the gas-phase dissociative electron attachment e⁻ + MoO2(acac) → MoO2⁻ + acac, acac: acetylacetonato; r2SCAN-D4//ωB97X-D3(BJ) (remark: not checked against measurements); thermochemical threshold energy at 0 K 3.19 eV
formation of the SeF⁺/H⁻ ion pair in electron collisions with free SeHF molecules; ωB97M-V//ωB97X-D3(BJ) (remark: not checked against measurements); thermochemical threshold energy at 0 K 12.06 eV
gas-phase dissociative ionization e⁻ + MgEtCl → MgCl + C2H5⁺ + 2 e⁻; B2GP-PLYP-D3(BJ)//ωB97X-D3(BJ) (remark: not checked against measurements); thermochemical threshold energy at 0 K 10.42 eV
dissociative electron attachment to gas-phase AsO2H yielding As(O)H⁻ + O; B2GP-PLYP-D3(BJ)//ωB97X-D3(BJ) (remark: not checked against measurements); thermochemical threshold energy at 0 K 2.32 eV